Formula & Space group & System & Functional & Remark & Result \\
\hline
SnV2O6 & P-31m & neutral vanadium-site vacancy, 27-atom cell & r2SCAN meta-GGA & - & mean outward displacement of first-shell atoms from the defect site 0.083 Å; largest displacement of a host atom 0.303 Å \\
Sn3Ge3Cl16 & P1 & - & r²SCAN+rVV10 & - & heat of formation -1.0 eV/atom \\
PtSnO4 & - & neutral Sn-site vacancy in a sheet, 36-atom cell & HSE06 hybrid DFT & doubtful: two programs disagree under PBEsol & calculated width of the largest electronic gap close to EF 1.303 eV; total spin magnetic moment of the cell 4 μ_B; largest on-site spin moment 0.462 μ_B \\
Ti3Zr2HfN6 & P2/m & C substitutional on N (next to 4 Ti and 2 Zr), 1 in 12 & HSE06 hybrid DFT & - & energy of substitution 1.1 eV \\
ordered VMoGe1.5Si2.5 & Amm2 & Zr substitutional on vanadium (next to 3 Ge and 7 Si), 1 in 6 & HSE12 & - & density of states within about 0.4 eV of the Fermi energy 0.237 states/eV per atom \\
Bi5Ba8Se & I-4 & neutral Bi-site vacancy (site 2 of 2), 28-atom cell & r2SCAN meta-GGA & - & density of states within about 0.4 eV of the Fermi energy 0.108 states/eV per atom \\
InGa3PSb3 & Amm2 & Sn substituting for Sb (next to 3 Ga and 1 In), 1 in 12 & GAM & - & calculated E_LUMO − E_HOMO 0.000 eV \\
HfIrCoIn & F-43m & (110) surface, 4.5 Å film & HSEsol & - & magnetic moment 0.2 μB/atom \\